When a sheet of Br2 Ge1 La2 is calculated with TPSS, the CBM depth below vacuum is 4.30 eV.
We ran HSE06@PBE on a sheet of ordered MoS$_{1.5}$Se$_{0.5}$ (remark: doubtful) and found that its CBM depth below vacuum is 3.57 eV.
When a sheet of Bi1 Sb1 Se3 is calculated with WC, the CBM depth below vacuum is 5.11 eV.
When a sheet of GeTe (-3% biaxial strain in its plane) is calculated with SCAN, the CBM depth below vacuum is 3.60 eV.
When a sheet of Au1 Cl1 (+0.5% biaxial strain in its plane) is calculated with SCAN, the CBM depth below vacuum is 3.12 eV.
We ran HSE06@PBE on a sheet of Sn2GeCdO4 (remark: doubtful) and found that its CBM depth below vacuum is 2.93 eV.
We ran DFT-LDA on a sheet of Ge1 Sb2 Se4 (remark: doubtful) and found that its CBM depth below vacuum is 4.80 eV.
We ran DFT-LDA on a sheet of Sb1 Sc1 Se2 Te1 (remark: doubtful) and found that its CBM depth below vacuum is 4.19 eV.
We ran DFT (PBE) on a sheet of Ge1 Se1 (+1.5% biaxial strain in its plane) and found that its CBM depth below vacuum is 3.77 eV.
When a sheet of GeCrTe3 is calculated with DFT (PBEsol), the CBM depth below vacuum is 4.69 eV.
We ran rSCAN on a sheet of Bi2Sb4Te9 (-2% biaxial strain in its plane) and found that its CBM depth below vacuum is 4.08 eV.
We ran HSE03 on a sheet of Hg1 Pb1 Se2 (-0.75% biaxial strain in its plane) (remark: doubtful) and found that its CBM depth below vacuum is 5.22 eV.
When a sheet of Bi1 Sb3 Se2 Te4 is calculated with TPSS, the CBM depth below vacuum is 4.34 eV.
When a sheet of HfS2 is calculated with rVV10, the CBM depth below vacuum is 5.20 eV.
We ran DFT-LDA on a sheet of HfPtS2Se2 (+3.2% biaxial strain in its plane) (remark: doubtful) and found that its CBM depth below vacuum is 5.50 eV.
We ran DFT-LDA on a sheet of Bi1 Sb1 Se2 Te1 and found that its CBM depth below vacuum is 4.94 eV.